Calculations on a Pb_Cu center in Cu2CrGaO4 (copper chromium gallium oxide) (space group C2/m, monoclinic) (site fraction 1/8) with DFT-LDA (remark: doubtful) yield a net spin moment of the cell of 0.003 μB and a largest spin moment on one atom of 2.890 μB.

With r²SCAN, we obtain for P substituting for S in CuAlSSe (space group I212121) (1 in 8) a net spin moment of the cell of 1 μB and a largest spin moment on one atom of 0.172 μB.

Calculations on a Br_Se center (next to 1 La, 3 Na and 2 Y) in Na2LaYSe4 (sodium lanthanum yttrium selenide) (space group P2/m, monoclinic) (site fraction 1/16) with GGA-PBEsol (remark: doubtful) yield a net spin moment of the cell of 0.224 μB and a largest spin moment on one atom of 0.020 μB.

Calculations on a Cr_Ge center (site 1 of 2) in SnGe2Si3N8 (space group Pm, monoclinic) (site fraction 1/4) with MS2 yield a net spin moment of the cell of 2 μB and a largest spin moment on one atom of 1.781 μB.